Computed values

Formula; Symmetry; Case; Functional; Remark; Energy of substitution [eV]
In₃SbTe₆; P2₁/m; I substituting for Te (site 1 of 6), site fraction 1/24; rev-vdW-DF2; doubtful: it includes the strain energy of another functional's geometry; -0.17